DFT results

compound & case & functional & remark & Be 1s E$_B$(defective) − E$_B$(pristine) in the initial-state picture for an atom 2.0 Å from the defect centre [eV] & Be 1s E$_B$(defective) − E$_B$(pristine) in the initial-state picture for an atom 2.4 Å from the defect centre [eV] & Be 1s E$_B$(defective) − E$_B$(pristine) in the initial-state picture for an atom 2.5 Å from the defect centre [eV] & Be 1s E$_B$(defective) − E$_B$(pristine) in the initial-state picture for an atom 2.6 Å from the defect centre [eV] & initial-state Be 1s ΔBE referenced to the defect-free host (1 atom, distance to defect center 2.7 Å, algebraic minimum over 2 nonequivalent sites at that distance) [eV] & initial-state Be 1s core-level binding energy shift relative to the pristine crystal for an atom 2.7 Å from the defect center (higher value of 2 inequivalent site types at that distance) [eV] \\
\hline
α-beryllium monoxide & defect pair of a substitutional B impurity at the Be site and an interstitial H atom ($\mathrm{B_{Be}}$–$\mathrm{H_{i}}$), q = -2 & r2SCAN & such values missed their lab check, which had only other elements; functionals differ on Be's initial-state shifts & -2.83 & -1.16 & -0.68 & -1.54 & -1.71 & -1.37 \\